We ran r2SCAN with HSE06 band edges on N replacing O in orthorhombic La2TiO5 (4c site (0.26, 0.25, 0.38)) and found that its unpaired electron count at charge +3 is 0.00, its unpaired electron count at charge +2 is 1, its unpaired electron count at charge +1 is 0.00, its unpaired electron count at charge 0 is 1 and its unpaired electron count at charge -1 is 0.00.
When the random-alloy phase of Ir0.75Bi1.25Te3 [R-3m, No. 166] is calculated with r2SCAN+rVV10, the ΔH_mix is 17.9 meV atom⁻¹, the Ω (regular solution model) is 0.191 eV per shared site, the net spin magnetic moment per atom is 0.00 μ_B/atom, the calculated density is 8.50 g/cm^3 and the unit-cell volume increase over the Vegard value is 2.4 %.
When a (11-26)-oriented surface of rhombohedral MgTiN2 [R-3m, No. 166] (N termination above MgTi) is calculated with r²SCAN, the surface energy γ is 2.1 J m-2.
We ran DD-RSH-CAM on Sb replacing Sn in orthorhombic Ag2SnSeS2 [Cmc2_1, No. 36] (remark: further charges may be stable) and found that its charge-state transition level (-/+) referenced to the VBM is 0.82 eV and its charge-state transition level (-/+) under the CBM is 0.53 eV.
When Sb replacing Sn in tetragonal Ag2BeSnSe4 [I-4, No. 82] is calculated with r2SCAN+rVV10 with HSE06 band edges, the full width at half maximum of the emission band at room temperature for hole capture at charge 0 is 0.26 eV.
We ran r²SCAN on P interstitial migration in boron nitride (BN) (zinc-blende, charge state +1) (remark: At the highest saddle the closed shell isn't the lowest electronic state; this method missed its lab check) and found that its migration energy for three-dimensional diffusion is 4.14 eV.
We ran r²SCAN on the (110) surface of ScZr3N [Pm-3m] (ending in half a plane of ScZrN over 2 Zr) and found that its outward relaxation of surface Sc atoms relative to the slab center is -0.12 Å, its outward relaxation of surface Zr atoms relative to the slab center is 0.01 Å and its outward relaxation of surface N atoms relative to the slab center is -0.95 Å.
We ran r²SCAN on the (111) surface of AlTi7N8 [Fm-3m] (ending in half a plane of Ti over 4 N) and found that its work function is 3.8 eV.
We ran r²SCAN on orthorhombic BaCu(PO4)F [P2_12_12_1, No. 19] and found that its average volume per atom is 13 Å³ per atom.
When a (110)-oriented surface of orthorhombic CaMgSnO4 [Imma, No. 74] (a half-occupied layer of Ca termination above 2 O, from the bulk band edges) is calculated with r²SCAN, the ionization energy is 5.7 eV.
We ran r2SCAN+rVV10 on a (101)-oriented surface of orthorhombic Rb2AgCl3 [Pnma, No. 62] (Ag termination above 2 Cl) and found that its outward relaxation of surface Ag atoms relative to the slab center is -0.58 Å.
We ran r2SCAN with HSE06 band edges on Sb replacing Sn in tetragonal Ag2BeSnS4 [I-4, No. 82] and found that its charge-state transition level (0/+) referenced to the VBM is 1.19 eV, its charge-state transition level (0/+) under the CBM is 0.89 eV, its charge-state transition level (-/0) referenced to the VBM is 1.62 eV and its charge-state transition level (-/0) under the CBM is 0.45 eV.
We ran r2SCAN+U+rVV10 on a (310)-oriented surface of monoclinic chromium tetrafluoride (CrF4) [C2/c, No. 15] (F termination above a half-occupied layer of F, F, a half-occupied layer of F, F, F, Cr2F, 2 F, a half-occupied layer of F, F, 2 Cr, 3 F, a half-occupied layer of F and F) and found that its local moment on the chromium atoms nearest the surface is 1.55 μB.
We ran r2SCAN+U on a (001)-oriented surface of triclinic SnVO(PO4) [P-1, No. 2] (a half-occupied layer of SnO termination above SnO, from the bulk band edges) and found that its electron affinity is 3.5 eV.
When interstitial Sr in antiferrodistortive STO (growth conditions giving the lowest defect formation energy) is calculated with r2SCAN with HSE06 band edges (remark: By its imaginary polar vibration the perfect crystal would distort at 0 K, and these numbers are for the undistorted form), the E_form at the VBM (q = +2) is 0.09 eV, the E_form at the VBM (q = +1) is 3.47 eV and the E_form at the VBM (q = 0) is 6.86 eV.
We ran HSE on a (010)-oriented surface of orthorhombic Sr2ZnF6 [Cmce, No. 64] (F termination above Zn, from the bulk band edges) and found that its electron affinity is 1.1 eV.
We ran r2SCAN with HSE06 band edges on Zr on the Ba site in tetragonal Ba4Zr3O10 [I4/mmm, No. 139] (lattice site 4e (0, 0, 0.3), growth environment where the defect forms most readily) (remark: further charges may be stable) and found that its defect formation energy at mid-gap is -0.65 eV.
When the (112) surface of Sr2Mn3Bi2O2 [I4/mmm] (ending in half a plane of Mn over Sr, pattern: 2 of 2 that end so) is calculated with r²SCAN, the surface energy γ̄ (mean of top and bottom surfaces) is 0.83 J m-2 and the azimuthally averaged mean surface stress (tensile > 0) is 1.0 N/m.
When a (110)-oriented surface of tetragonal ordered BeGe0.5Si0.5N2 [I-4, No. 82] (BeSiN2 termination above BeGeN2, from the bulk band edges) is calculated with r²SCAN, the ionization energy is 6.9 eV.
We ran r²SCAN on the (100) surface of Tm2Mo2C3 [C2/m] (ending in C over Tm and, on the other side, ending in Tm over Mo) and found that its surface energy γ̄ (mean of top and bottom surfaces) is 2.57 J m-2 and its azimuthally averaged mean surface stress (tensile > 0) is 0.0 N/m.
We ran r²SCAN on a (101)-oriented surface of tetragonal Ag2AlBSe4 [I-4, No. 82] (Ag termination above Se, from the bulk band edges) and found that its ionization energy is 5.5 eV.
We ran r2SCAN+rVV10 on monoclinic MnF5 [P2_1, No. 4] and found that its closest Mn–F contact distance is 1.68 Å.
When a (110)-oriented surface of anti-K2NiF4-type Sr4P2O (a half-occupied layer of Sr termination above Sr2P2O) is calculated with r2SCAN+rVV10, the surface energy γ is 0.7 J m-2.
We ran r2SCAN+rVV10 with HSE06 band edges on Zr replacing Y in orthorhombic Sr2YAlTe5 [Cmc2_1, No. 36] (remark: further charges may be stable) and found that its charge-state transition level (0/+) referenced to the VBM is 1.17 eV and its charge-state transition level (0/+) under the CBM is 0.60 eV.